Simulation summary

When WMoRuPt [Ama2] is calculated with r2SCAN+SOC, the density of states N(E) averaged over approximately EF ± 0.2 eV is 0.661 states/eV per atom.
We ran hybrid DFT (HSE06) on Nb₂CdC [P6₃/mmc, no. 194] and found that its density of states N(E) averaged over approximately EF ± 0.2 eV is 0.312 states/eV per atom.